First-principles data

Task: estimate the PET-OMat-S+D3(BJ) (machine-learned potential) result for MoWS4 in P-6m2 (-1% biaxial strain in the (0001) plane) (remark: without LO-TO splitting).
Answer: top zone-centre optical mode 464 cm-1

Task: estimate the PBE+D3 result for a 2D form of GaInSe2 (remark: without LO-TO splitting).
Answer: top zone-centre optical mode 262 cm-1

Q: What does DFT (LDA) give for Si3Ge2Sn in No. 156 (under biaxial strain of +1% in the (0001) plane, other dimensions fixed) (remark: without LO-TO splitting)?
A: The top zone-centre optical mode is 467 cm-1.

Q: What does PET-OMat-S+D3(BJ) (machine-learned potential) give for NbTaP2 in No. 5 (remark: without LO-TO splitting)?
A: The top zone-centre optical mode is 422 cm-1.